CuCl$_{2}$ (001), reaction Cu(dmae)2* → Cu vacancy + Cu(dmae)2(g) (dmae = 2-dimethylaminoethoxide) at a top Cu atom (originally bonded to 4 Cl), surface unit cell of 1.67 nm² by r2SCAN+rVV10 (remark: not checked against measurements; a ligand is more a radical than an anion; a lower magnetic state may exist; a state may be metastable; its electronic state is in doubt) -> etch product desorption energy 2.64 eV
gas-phase dissociation VO(OMe)3⁻ → V(OMe)3 + O⁻ by ωB97M-V//ωB97X-D3(BJ) (remark: not checked against measurements) -> dissociation energy at 0 K 5.95 eV
CHCHCO* + O* -> CCHCO* + OH* on Ru (0001) by r2SCAN+rVV10//rev-vdW-DF2 (remark: the same calculation in rev-vdW-DF2 missed its lab check) -> activation energy relative to the separately adsorbed reactants 1.66 eV
I in place of one Pt atom 4.6 Å below the Pt(111) surface by rev-vdW-DF2 -> Δz of I from the topmost clean-surface atoms (positive outward) -4.39 Å, off-centre displacement of the iodine atom 0.19 Å, I–Pt nearest-neighbour distance 2.77 Å, Bader charge on I 0.69 e, maximum host-atom displacement Δr$_{max}$ 0.16 Å
bare TiN(100), reaction Ru(tmm)(CO)3 → Ru(tmm)(CO)2* + CO* (Ru(tmm)(CO)3 = tricarbonyl(trimethylenemethane)ruthenium) at a full inhibitor layer of acetylacetone (enol) (bound by Hacac → C5H7O2* + ½ H2; 3.4 per nm²), 1.78 nm² cell, gas at 10 Pa by transition-state theory on r2SCAN+rVV10 (remark: not checked against measurements; from a constrained structure, not a true saddle; its electronic state is in doubt; the final products' energy is unknown; with estimated vibrations) -> common logarithm of the net per-site reaction rate in s⁻¹ at 150 °C, competition from other reactions ignored -35.0, common logarithm of the net per-site reaction rate in s⁻¹ at 250 °C, competition from other reactions ignored -28.8, common logarithm of the net per-site reaction rate in s⁻¹ at 350 °C, competition from other reactions ignored -24.5
clean W(110) single-crystal surface, ordered monolayer of the thiol C6H5F9S (R-SH → RS* + ½ H2, R = 1H,1H,2H,2H-perfluorohexyl), surface density 2.83 molecules per nm², 1 in each cell by rev-vdW-DF2 -> number of gauche defects in the tails 0 per cell, average number of bonds to the surface 3 per molecule, mean S_ads–W_surf bond length 2.44 Å
amorphous SiO2 with 4.1 OH per nm², reaction O-H* + Ru(dmbd)(CO)3 → O-Ru(CO)3(dmbd·H)* (Ru(dmbd)(CO)3 = tricarbonyl(2,3-dimethylbutadiene)ruthenium) at a full inhibitor layer of acetic acid (bound by AcOH + OH* → C2H3O2* + H2O; 3.4 per nm²), less one molecule per cell,, 1.45 nm² cell, gas at 10 Pa by transition-state theory on r2SCAN+rVV10 (remark: not checked against measurements; one patch of a glass that a learned potential made; the slab has a lower form; with estimated vibrations) -> Arrhenius activation energy for reaction from the adsorbed state (250 °C) 1.34 eV, log10 of the frequency factor for reaction of the adsorbed molecule in s⁻¹ at 250 °C 12.7, log10 of the rate constant from the adsorbed state in s⁻¹ at 250 °C -0.2, base-10 logarithm of the reverse rate coefficient in s⁻¹ at 250 °C 2.4, log10(forward TOF / s⁻¹) at 250 °C, without the back reaction -8.5
amorphous InGaZnO$_{4}$ with 6.9×10¹⁴ OH/cm², reaction O-SiH3* + H2O → O-SiH2(OH)* + H2 (co-reactant's ligand exchange; following O-H* + SiH3(NiPr2) → O-SiH3* + HNiPr2; the grafted Si is bonded to one O of the surface), surface cell area 1.16 nm² by transition-state theory on rev-vdW-DF2//r2SCAN+rVV10 (remark: r2SCAN+rVV10 missed its lab check on barriers; a higher saddle may lie on the way; one patch of a glass that a learned potential made; the barrier may be largely the molecule's release from another site) -> log10 r (r in s⁻¹ per free site), from the gas phase at 1 Torr and 100 °C -5.9, log10 r (r in s⁻¹ per free site), from the gas phase at 1 Torr and 200 °C -4.7, log10 r (r in s⁻¹ per free site), from the gas phase at 1 Torr and 300 °C -3.9, log10 r (r in s⁻¹ per free site), from the gas phase at 1 Torr and 400 °C -3.3, log10 of the rate constant in s⁻¹ from the adsorbed state at 100 °C -4.7, log10 of the rate constant in s⁻¹ from the adsorbed state at 200 °C -1.1
clean Cu(100) single-crystal surface, ordered monolayer of the phosphonic acid C4H11O3P (R-PO(OH)2 → RPO3* + H2, R = butyl), surface density 3.94 molecules per nm², 1 in each cell by BEEF-vdW on rev-vdW-DF2 geometries (remark: this kind of calculation missed its lab check; such changes were mostly too negative) -> overlayer-induced change in work function ΔW 0.16 eV
scission of surface-bound CHC(O)CHCO into surface-bound OCCHCO and CH on Co(0001) by harmonic transition-state theory on r2SCAN+rVV10//rev-vdW-DF2 (remark: the same calculation in rev-vdW-DF2 missed its lab check on barriers) -> log10(k$_{f}$/s⁻¹) at 200 °C 9.7, log10(k$_{f}$/s⁻¹) at 300 °C 10.4, log10(k$_{f}$/s⁻¹) at 400 °C 10.8, log10 of the site-normalized backward rate constant in s⁻¹ at unit coverages, 300 °C 9.1
ferroelectric orthorhombic HfO$_{2}$, vacancy–vacancy complex (V$_{Hf}$–V$_{O}$), charge -1, spin 1/2, on the O site with 3 Hf at a mean 2.10 Å, about C1 symmetry, nucleus: Hf with 7 O at 2.06 to 2.25 Å, 3.79 Å from the atom with the most spin by HSE06 (remark: this charge is never the stable one; the electron may be partly the host's own) -> local spin population from Voronoi analysis 0.003 electrons, integrated d spin density inside the atomic PAW sphere 0.002 electrons
reaction AlH* → Al* + H* on Al-terminated γ-TiAl(110) by RPBE//rev-vdW-DF2 (remark: this method puts whole depositions too far uphill) -> ΔE of reaction with adsorbates at infinite separation 0.26 eV